Computed values

LC-ωPBE-D3(BJ)/SMD//B3LYP-D4 predicts that Si-H bond cleavage in Si(OSiH$_3$)$_3$-H (cluster model of Si native oxide) by aqueous H$_2$F$_3$⁻ (3 further explicit waters, etchant at 1 mol/L, associative path) (remark: this method missed its lab check; B3LYP-D4 and ωB97M-V disagree, so the saddle may be misplaced) has a ΔG‡ at 25 °C (maximum rise in G from the reactants or any prior minimum) of 87.1 kJ mol⁻¹ and a per-bond log10 TST rate (rate in s⁻¹) for 1 M etchant at T = 25 °C of -2.5.

LC-ωPBE-D3(BJ)/SMD//B3LYP-D4 gives the aqueous reaction Si(OH)$_3$-NH$_2$ + HF + H$_3$O⁺ (Si–N cleavage, silicon nitride cluster model) (3 further explicit waters, etchant at 1 mol/L, its parts already together, associative path) (remark: this method missed its lab check; ωB97M-V's Si-N barriers are far below those from measured etch rates) a ΔG‡ at 25 °C (maximum rise in G from the reactants or any prior minimum) of 32.4 kJ mol⁻¹ and a common logarithm of the transition-state theory (TST) rate per bond per second with 1 molar pre-associated etchant at 25 °C of 7.1.